Simulation summary

With PBEsol, we obtain for a film with its surfaces parallel to the (100) planes of SrMgAg5 (roughly 7 Å in thickness, outermost Ag sites occupied by Cu) (remark: doubtful) a density of states within about 0.2 eV of the Fermi level of 0.451 states/eV per atom.

Calculations on the NbRu2RhAl2 (110) surface [P4mm] (8.6 Å slab) with PBEsol yield a density of states within about 0.2 eV of the Fermi level of 0.608 states/eV per atom.

Calculations on the NbPtAu (001) surface [Cmcm] (4.6 Å slab) with PBEsol yield a density of states within about 0.2 eV of the Fermi level of 0.935 states/eV per atom.

With PBEsol, we obtain for the W2Fe3P (10-10) surface [P63/mmc] (12.3 Å slab) a density of states within about 0.2 eV of the Fermi level of 1.195 states/eV per atom, a spin polarisation near the Fermi level of -15.29 % and a largest spin moment on one atom of 2.140 μB.

Calculations on Nb4Ru5Ir [P-1] with r2SCAN+SOC yield a density of states within about 0.2 eV of the Fermi level of 0.602 states/eV per atom.

With LDA, we obtain for the Ca2Pd6Ga (001) surface [C2/m] (5.9 Å slab) a density of states within about 0.2 eV of the Fermi level of 0.287 states/eV per atom.

With LDA, we obtain for the TaNb8 (100) surface [I4/mmm] (19.6 Å slab) a density of states within about 0.2 eV of the Fermi level of 1.291 states/eV per atom.

Calculations on TaMn [Pm-3m] with HSE06 yield a density of states within about 0.2 eV of the Fermi level of 0.176 states/eV per atom and a mean Fermi velocity of 8.372 10⁵ m/s.

Calculations on the RuRhAl2 (110) surface [Fm-3m] (8.4 Å slab) with r2SCAN yield a density of states within about 0.2 eV of the Fermi level of 0.436 states/eV per atom.

With HSE06, we obtain for the Mo2C (11-20) surface [R-3m] (10.4 Å slab) a density of states within about 0.2 eV of the Fermi level of 0.577 states/eV per atom.

With PBEsol, we obtain for the Ir2Co (100) surface [C2/m] (4.7 Å slab) a density of states within about 0.2 eV of the Fermi level of 1.563 states/eV per atom, a spin polarisation near the Fermi level of -16.12 % and a largest spin moment on one atom of 1.145 μB.

Calculations on the (11-20) surface of Cu3Al4 [R-3m] (5.6 Å film) with r2SCAN yield a density of states within about 0.2 eV of the Fermi level of 0.356 states/eV per atom.

Calculations on CaPtPdIn [F-43m] with rev-vdW-DF2 yield a density of states within about 0.2 eV of the Fermi level of 0.479 states/eV per atom and a mean Fermi velocity of 7.176 10⁵ m/s.

Calculations on the Mg5Rh4Pd (110) surface [P4/mmm] (4.4 Å slab) with PBEsol yield a density of states within about 0.2 eV of the Fermi level of 1.299 states/eV per atom.

Calculations on the ZrIrCoZn (110) surface [F-43m] (8.7 Å slab) with HISS+SOC yield a density of states within about 0.2 eV of the Fermi level of 0.289 states/eV per atom.

With BLYP, we obtain for the Nb4O5 (001) surface [P42/nmc] (9.6 Å slab) a density of states within about 0.2 eV of the Fermi level of 0.384 states/eV per atom.

With HSE06, we obtain for the VNiGe (110) surface [P21/m] (11.3 Å slab) a density of states within about 0.2 eV of the Fermi level of 0.480 states/eV per atom.

With r2SCAN, we obtain for a film with its surfaces parallel to the (100) planes of Mg2Ag2In (approximately 8 Å thick, indexed in the ordered unit cell, with Au on the outermost Ag sites) a density of states within about 0.2 eV of the Fermi level of 0.370 states/eV per atom.

Calculations on the Mg3Zr2 (10-11) surface [R-3m] (11.0 Å slab) with HSE06 yield a density of states within about 0.2 eV of the Fermi level of 0.632 states/eV per atom.

With vdW-DF3-opt1, we obtain for the (100) surface of TaAu5 [C2/m] (6.0 Å film) a density of states within about 0.2 eV of the Fermi level of 0.540 states/eV per atom.

With HSE06, we obtain for the YGe (001) surface [I41/amd] (16.0 Å slab) a density of states within about 0.2 eV of the Fermi level of 0.560 states/eV per atom.

With PBEsol, we obtain for Sr2GaSbP [P21/m] a density of states within about 0.2 eV of the Fermi level of 0.366 states/eV per atom.

With LDA, we obtain for InSn2Sb [I-42d] a density of states within about 0.2 eV of the Fermi level of 0.071 states/eV per atom.

With HSE06, we obtain for the Ni3C (11-20) surface [P6322] (11.3 Å slab) a density of states within about 0.2 eV of the Fermi level of 0.380 states/eV per atom.

With r2SCAN, we obtain for a film with its surfaces parallel to the (110) planes of Ti2TaIr (roughly 9 Å in thickness, outermost Ir sites occupied by Ni) a density of states within about 0.2 eV of the Fermi level of 0.865 states/eV per atom.

Calculations on the BaGa2Si2 (100) surface [Cmcm] (8.5 Å slab) with LDA yield a density of states within about 0.2 eV of the Fermi level of 0.279 states/eV per atom.

With PBEsol, we obtain for a film with its surfaces parallel to the (0001) planes of V (roughly 11 Å in thickness, outermost V sites occupied by Ti) a density of states within about 0.2 eV of the Fermi level of 1.646 states/eV per atom.

With HISS, we obtain for the (100) surface of CoPtNi2 [I-4m2] (5.4 Å film) (remark: doubtful: the cells may be in different spin or electronic states, so their differences needn't come from the stated change) a density of states within about 0.2 eV of the Fermi level of 0.263 states/eV per atom, a spin polarisation near the Fermi level of -33.68 % and a largest spin moment on one atom of 2.425 μB.

Calculations on the Ti3Ga2N (001) surface [P4132] (10.2 Å slab) with SOGGA yield a density of states within about 0.2 eV of the Fermi level of 0.767 states/eV per atom.

Calculations on the Ba5Mg (100) surface [C2/m] (20.5 Å slab) with r2SCAN+D3(BJ) yield a density of states within about 0.2 eV of the Fermi level of 1.513 states/eV per atom.

Calculations on the SrCaZn2Sn2 (11-20) surface [P3m1] (7.0 Å slab) with PBEsol yield a density of states within about 0.2 eV of the Fermi level of 0.395 states/eV per atom.

With HSE06, we obtain for NbGa [I41/amd] a density of states within about 0.2 eV of the Fermi level of 0.207 states/eV per atom.